Computed values

Within PBEsol on HSE06 geometries, the (Mg<sub>Si</sub> + As<sub>Si</sub>) complex in 4H-SiC (4H polytype, charge 0, spin 1/2, on the quasi-cubic site of Si and the quasi-cubic site of Si, about C1 symmetry, nucleus: Si with 4 C at 1.85 to 1.89 Å, 1.85 Å from the atom with the most spin, the higher in isotropic coupling's size of 2 such) (remark: the isotropic part lacks core polarization) is found to have an isotropic ²⁹Si hyperfine coupling a of 17.4 MHz and an axial ²⁹Si hyperfine coupling b (A∥ = a + 2b) of -0.37 MHz.

Within HSE06, Al on Si's site next to Te on Si's site in diamond cubic Si (Fd-3m) (charge 0, spin 1/2, about C3v symmetry, nucleus: Si with 4 Si at 2.36 Å, 4.49 Å from the atom with the most spin, mean of 3 alike) (remark: the cell is far too small for this state; the isotropic part lacks core polarization) is found to have an isotropic ²⁹Si hyperfine coupling a of -21.2 MHz and an axial ²⁹Si hyperfine coupling b (A∥ = a + 2b) of 0.06 MHz.